{"formula": "(11-20) ZrHfN₂ surface", "sg": "No. 187", "case": "9.4 Å film", "xc": "revPBE", "density of states within about 0.2 eV of the Fermi energy [states/eV per atom]": 0.500}
{"formula": "W2MoN3", "sg": "Cm", "case": "(010) surface, 5.7 Å film", "xc": "GGA-PBE", "avg. NN distance r_NN [Å]": 2.092, "film thickness (nucleus to nucleus) [Å]": 4.172, "shortest interatomic distance d_min [Å]": 2.058}
{"formula": "Zr4PtZn", "sg": "C2/m", "case": "(100) surface, 21.4 Å film", "xc": "LDA", "WF [eV]": 4.2}
{"formula": "SnBaPCl", "sg": "No. 160", "case": "two-dimensional (2D) nanosheet, 4 layers", "xc": "optB88-vdW", "remark": "doubtful", "WF [eV]": 3.4}
{"formula": "Mg3Zn2HgO6", "sg": "C2", "case": "(100) surface, 4.9 Å film", "xc": "PBE+U+D3(BJ)", "theoretical minimum direct band gap [eV]": 1.678}
{"formula": "Nb₂TaN₃", "sg": "No. 38", "case": "S replacing N (S_N) (next to 2 Nb and 4 Ta), 16.7% S", "xc": "AM05", "density of states within about 0.4 eV of the Fermi energy [states/eV per atom]": 0.191}
{"formula": "SnZrS₄", "sg": "No. 10", "xc": "PET-OMat-S+D3(BJ) (machine-learned potential)", "remark": "without LO-TO splitting", "highest phonon wavenumber at q = 0 (without LO–TO splitting) [cm-1]": 332}
{"formula": "Cu₇AgO₄", "sg": "No. 12", "case": "neutral Cu vacancy (V_Cu) (site 4 of 4), 36-atom cell", "xc": "GGA-PBEsol", "mean outward NN displacement Δr around the defect [Å]": -0.113, "max. displacement of host atoms [Å]": 0.146}
{"formula": "Ga₂In₂AsSb₃", "sg": "No. 1", "case": "neutral Sb vacancy (V_Sb) (site 3 of 3), 32-atom cell", "xc": "r²SCAN", "theoretical HOMO-LUMO gap [eV]": 0.000}
{"formula": "WMo₂O₉", "sg": "No. 164", "xc": "GGA-PBEsol", "remark": "doubtful: the gap is so narrow that the bands may be crossed or inverted", "theoretical electronic band gap [eV]": 0.1}
{"formula": "SbInSeTe₂", "sg": "No. 160", "case": "two-dimensional (2D) nanosheet, 1 layer", "xc": "r2SCAN+D3(BJ)", "theoretical electronic band gap [eV]": 0.7}
{"formula": "arsenic(III) sulfide (As₂S₃)", "sg": "No. 12", "xc": "PET-MAD-S 1.6+D3(BJ) (machine-learned potential)", "remark": "doubtful: it relaxed to a cell whose proportions differ from the given one's by over 8%", "E_f [eV atom⁻¹]": -0.2, "measured": "As2S3 (amorphous): formation enthalpy -66.9 kJ/mol (298.15 K)"}